We ran GGA-PBEsol on triclinic CsSnTe3 (space group #2) and found that its elastic Debye temperature is 93.86 K. When tetragonal Ag5PdSn2 (space group #139) is calculated with WC (remark: doubtful: it includes the strain energy of another functional's geometry), the energy of mixing from Pd3Sn and Ag3Sn in the Pm-3m structure is 6.204 meV/atom. When monoclinic MgAgAlTe3 (space group #8) is calculated with GGA-PBEsol, the shear modulus (Hill average) is 13.90 GPa, the Young's modulus (Hill average) is 37.72 GPa, the Poisson's ratio (Hill average) is 0.356, the longitudinal speed of sound in a polycrystal is 3.595 km/s and the transverse speed of sound in a polycrystal is 1.698 km/s. When Rh2Co3 (space group I4/mmm) is calculated with BEEF-vdW, the net moment is 1.08 μB per atom. We ran r²SCAN+D3(BJ)-ATM on PO2 (space group Im-3) and found that its calculated band gap is 3.73 eV. We ran GGA-PBEsol on trigonal WTiC2 (space group #157) and found that its density of states within about 0.4 eV of the Fermi level is 0.462 states/eV per atom, its shear modulus (Hill average) is 83.77 GPa, its Young's modulus (Hill average) is 226.5 GPa, its elastic constant C11 is 309.2 GPa, its elastic constant C12 is 203.6 GPa and its elastic constant C13 is 206.8 GPa. When Mn2Co3Al (space group Cmmm) is calculated with HSEsol, the net moment is 1.93 μB per atom. When K2Au2SeS (space group Pmc21) is calculated with HSE (remark: doubtful: it includes the strain energy of another functional's geometry), the energy of mixing from KAuS and KAuSe in the Pnma structure is 0.285 meV/atom. When orthorhombic LaFeMnSi2 (space group #22) is calculated with r²SCAN (remark: doubtful), the net moment is 0.42 μB per atom. When cubic Pt6CuSb (space group #225) is calculated with GGA-PBEsol (remark: without LO-TO splitting), the top optical phonon is 200 cm⁻¹. When tetragonal YHfZr2N (space group #123) is calculated with GGA-PBEsol, the volume is 19.1 Å³ per atom. When orthorhombic Pd5Ag3 (space group #65) (+0.8% uniaxial strain along [010]) is calculated with EAM (force field), the volume is 15.5 Å³ per atom. We ran r²SCAN on tetragonal CaCu2SiS4 (space group #121) and found that its volume is 19.6 Å³ per atom. We ran GGA-PBEsol on tetragonal WRu4Al3 (space group #139) and found that its density of states within about 0.2 eV of the Fermi level is 0.342 states/eV per atom. When trigonal Sc3Pt2 (space group #164) is calculated with AM05+SOC (remark: doubtful: it includes the strain energy of another functional's geometry), the energy of formation is -0.97 eV per atom. We ran r²SCAN on orthorhombic In2GaAsSb2 (space group #44) and found that its lowest optical phonon at the zone centre (negative if imaginary) is 42.95 cm⁻¹, its mean lattice thermal conductivity at 300 K is 10.40 W/(m K) and its mean lattice thermal conductivity at 300 K with a single isotope of each element is 10.45 W/(m K). When tetragonal Zr4AgGa (space group #97) is calculated with MS-PBEl, the calculated band gap is 0.00 eV. We ran r²SCAN on orthorhombic Ba3SnS4 (space group #25) and found that its lattice constant a is 4.441 Å, its lattice constant b is 12.39 Å, its lattice constant c is 4.566 Å, its density is 4.356 g/cm³, its mean distance to the nearest neighbour is 2.991 Å and its shortest distance from Sn to its first shell of neighbours is 2.684 Å. When Hg5S3SeTe (space group Imm2) is calculated with r²SCAN, the density is 7.608 g/cm³, the mean distance to the nearest neighbour is 2.618 Å, the lattice constant a is 4.339 Å, the lattice constant b is 4.339 Å, the lattice constant c is 30.27 Å and the mean distance from the Hg site to its 4 nearest neighbours is 2.648 Å. When tetragonal Zr2PtH2 (space group #139) is calculated with SevenNet-0 (machine-learned potential), the energy of formation is -0.73 eV per atom. We ran SevenNet-l3i5 (machine-learned potential) on monoclinic Ba2O8I3Br (space group #5) and found that its energy of formation is -0.97 eV per atom. We ran HSE on tetragonal YZn2Ga2 (space group #139) and found that its bulk modulus is 80 GPa. When Au4MnCu (space group P2/m) is calculated with BEEF-vdW (remark: doubtful: the cell and its end members may not have kept one structure), the energy of mixing from Au2Cu and Au2Mn in the I4/mmm structure is 19.65 meV/atom. When rhombohedral Cd3HgS2Se2 (space group #160) is calculated with PET-MAD-S 1.6 (machine-learned potential), the elastic constant C44 is 11.89 GPa, the Poisson's ratio (Hill average) is 0.375, the longitudinal speed of sound in a polycrystal is 3.493 km/s, the transverse speed of sound in a polycrystal is 1.562 km/s and the elastic Debye temperature is 174.3 K.